compound & symmetry & system & functional & remark & result \\
\hline
aluminum antimonide & - & Li in an interstitial position, optimal growth conditions for doping, Li at -0.85 eV on a chemical-potential scale where the pure element is 0 & r2SCAN+rVV10 with HSE06 band edges & a lower state may be missing; not checked against measurements & charge-state +1 formation energy (EF at the VB maximum) -0.37 eV; formation energy (EF = Eg/2) 0.50 eV \\
GaAl7N8 & Cm & Ag on Ga's site, an ordered alloy, in the growth that favours it most, with chemical potentials relative to the elements of 0 eV for Ag and -0.27 eV for Ga & r2SCAN with HSE06 band edges + a polaron self-interaction correction & not converged with the cell's size; not checked against measurements & charge-state -1 formation energy (EF at the VB maximum) 7.86 eV; formation energy (EF = Eg/2) 5.24 eV \\
Aurivillius-phase SrBi2Ta2O9 & Cmc21 & Ru on Bi's site, in the growth that favours it most, with chemical potentials relative to the elements of 0 eV for Ru and -0.68 eV for Bi & r2SCAN with HSE06 band edges & not checked against measurements & charge-state +4 formation energy (EF at the VB maximum) -4.75 eV; charge-state +3 formation energy (EF at the VB maximum) -3.60 eV; charge-state +2 formation energy (EF at the VB maximum) -2.24 eV; charge-state +1 formation energy (EF at the VB maximum) -0.29 eV; charge-state 0 formation energy (EF at the VB maximum) 2.12 eV; charge-state -1 formation energy (EF at the VB maximum) 5.20 eV \\
InAlP2 & P-4m2 & Pt at the Al position, dopant-favourable growth limit, (Δμ_Pt, Δμ_Al) = (-1.34, -0.98) eV with respect to the elements & r2SCAN with HSE06 band edges & not checked against measurements & charge-state +2 formation energy (EF at the VB maximum) 1.99 eV; charge-state +1 formation energy (EF at the VB maximum) 2.00 eV; charge-state 0 formation energy (EF at the VB maximum) 2.52 eV; charge-state -1 formation energy (EF at the VB maximum) 3.53 eV; charge-state -2 formation energy (EF at the VB maximum) 5.35 eV; charge-state -3 formation energy (EF at the VB maximum) 7.73 eV \\
InAl3As4 & P-43m & Sn at the Al position, ordered alloy, at the chemical-potential limit that minimizes the defect formation energy, μ_Sn = 0 eV and μ_Al = -1.1 eV referenced to the elements & r2SCAN with HSE06 band edges & not checked against measurements & charge-state +1 formation energy (EF at the VB maximum) -0.83 eV; charge-state -1 formation energy (EF at the VB maximum) 3.17 eV; formation energy (EF = Eg/2) 0.24 eV \\
inverse spinel zinc orthostannate & P4122 & Ir at the Zn position, Wyckoff 4a site with 6 O neighbours, mean distance 2.13 Å, under the most favourable growth conditions, Δμ_Ir = 0 eV and Δμ_Zn = -1.86 eV relative to the elemental phases & r2SCAN with HSE06 band edges & not checked against measurements & charge-state +2 formation energy (EF at the VB maximum) -3.18 eV; charge-state +1 formation energy (EF at the VB maximum) -1.68 eV; formation energy (EF = Eg/2) -0.05 eV \\
tetragonal barium titanate & P4mm & Rh at the Ba position, dopant-favourable growth limit, (Δμ_Rh, Δμ_Ba) = (0, -5.35) eV with respect to the elements & r2SCAN with HSE06 band edges & the perfect host is probably unstable at 0 K; not checked against measurements & charge-state +3 formation energy (EF at the VB maximum) -1.28 eV; charge-state +2 formation energy (EF at the VB maximum) -0.69 eV; charge-state +1 formation energy (EF at the VB maximum) 0.18 eV; charge-state 0 formation energy (EF at the VB maximum) 2.31 eV; charge-state -1 formation energy (EF at the VB maximum) 4.77 eV; formation energy (EF = Eg/2) 1.84 eV \\
GaAl3P4 & P-43m & Na at the Ga position, ordered alloy, at the chemical-potential limit that minimizes the defect formation energy, μ_Na = -0.71 eV and μ_Ga = -0.74 eV referenced to the elements & r2SCAN with HSE06 band edges & not checked against measurements & charge-state 0 formation energy (EF at the VB maximum) 3.25 eV; charge-state -2 formation energy (EF at the VB maximum) 5.01 eV; formation energy (EF = Eg/2) 2.70 eV \\
stibnite antimony trisulfide & - & Mo at the Sb position, Wyckoff 4c, CN = 5 (S), d_avg = 2.70 Å, growth conditions minimizing the formation energy, with μ_Mo − μ_Mo(element) = -1.92 eV and μ_Sb − μ_Sb(element) = 0 eV & r2SCAN+rVV10 with HSE06 band edges & not checked against measurements & charge-state +3 formation energy (EF at the VB maximum) -0.17 eV; charge-state +2 formation energy (EF at the VB maximum) 0.33 eV; charge-state +1 formation energy (EF at the VB maximum) 1.05 eV; charge-state 0 formation energy (EF at the VB maximum) 1.79 eV; charge-state -1 formation energy (EF at the VB maximum) 3.32 eV; charge-state -2 formation energy (EF at the VB maximum) 4.71 eV \\
Cu2O & Pn-3m & interstitial Pd, in the growth that favours it most, with chemical potentials relative to the elements of -0.4 eV for Pd & r2SCAN with HSE06 band edges & a lower state may be missing; not checked against measurements & charge-state 0 formation energy (EF at the VB maximum) 2.61 eV; charge-state -1 formation energy (EF at the VB maximum) 3.91 eV \\
hexagonal cadmium selenide & - & Bi at the Cd position, dopant-favourable growth limit, (Δμ_Bi, Δμ_Cd) = (0, -0.72) eV with respect to the elements & r2SCAN+rVV10 with HSE06 band edges & not checked against measurements & charge-state +1 formation energy (EF at the VB maximum) -0.34 eV; formation energy (EF = Eg/2) 0.45 eV \\
ferroelectric lithium tantalate & - & Pt at the Li position, using elemental reference phases for the atomic chemical potentials & HSE06 hybrid DFT & an unsure finite-size correction; a hybrid suits this metal reservoir poorly; not checked against measurements & charge-state +6 formation energy (EF at the VB maximum) -4.87 eV \\